HSE06 gives HfTlCsF6 (No. 149) a theoretical direct gap Eg,dir of 6.462 eV.
SG4 predicts that LiSrP (P-6m2) has a theoretical direct gap Eg,dir of 0.979 eV.